DFT results

## ScIrCo4 (F-43m)
SevenNet-l3i5 (machine-learned potential) results
E_f: -0.2 eV per atom